{"compound": "D019 Fe3Sn", "space_group": "P63/mmc", "system": "(10-10) surface", "method": "DFT-r2SCAN", "surface energy σ [J/m2]": 1.2}
{"compound": "monoclinic CaCu4P2 (calcium copper phosphide)", "space_group": "No. 14", "system": "(30-2) surface", "method": "DFT-r2SCAN", "surface energy σ [J/m2]": 1.0}
{"compound": "YAlO3 perovskite(120) surface", "method": "DFT-r2SCAN", "surface energy σ [J/m2]": 1.8}
{"compound": "ferroelectric LiNbO3(02-21) surface", "method": "DFT-r2SCAN", "surface energy σ [J/m2]": 1.2}
{"compound": "orthorhombic Sc4GaO (scandium gallium oxide)", "space_group": "No. 63", "system": "(021) surface", "method": "DFT-r2SCAN", "surface energy σ [J/m2]": 1.2}
{"compound": "orthorhombic intermetallic SrCaSn(102) surface", "space_group": "No. 62", "method": "r²SCAN+rVV10", "surface energy σ [J/m2]": 0.8}
{"compound": "Sc2Pt4Al3", "space_group": "Cmce", "system": "(151) surface", "method": "DFT-r2SCAN", "surface energy σ [J/m2]": 1.5}
{"compound": "tetragonal In2SnTe (indium tin telluride)", "space_group": "No. 122", "system": "(110) surface", "method": "DFT-r2SCAN", "surface energy σ [J/m2]": 0.4}
{"compound": "triclinic intermetallic Na13Cd2(100) surface", "space_group": "No. 2", "method": "r²SCAN+rVV10", "surface energy σ [J/m2]": 0.3}
{"compound": "tetragonal CaBe2N2 (calcium beryllium nitride)", "space_group": "No. 140", "system": "(001) surface", "method": "r²SCAN+rVV10", "surface energy σ [J/m2]": 1.3}
{"compound": "monoclinic ordered SiTe0.5S0.5(110) surface", "space_group": "No. 6", "method": "r²SCAN+rVV10", "surface energy σ [J/m2]": 0.2}
{"compound": "orthorhombic ZnSnAsP(001) surface", "space_group": "No. 24", "method": "r²SCAN+rVV10", "surface energy σ [J/m2]": 0.9}